- C-type Sc2O3, O_i defect: HSE06 spectral width of the emission at T = 300 K (e⁻ capture, initial q = +1) 0.87 eV